Calculated properties

polar o-Hf0.5Zr0.5O2 with 6.25% of the cations replaced by Sc and 1.56% of the O sites left vacant as compensation, -3% biaxial strain relative to the polar phase's (111) plane, lowest-energy orientation for this phase, one Hf15Zr15Sc2O63 SQS cell by r²SCAN+rVV10 => average effective coordination number of Sc 6.3, average bond length of Sc 2.114 Å, average effective coordination number of Hf 6.7, average bond length of Hf 2.107 Å, average effective coordination number of Zr 6.7, average bond length of Zr 2.120 Å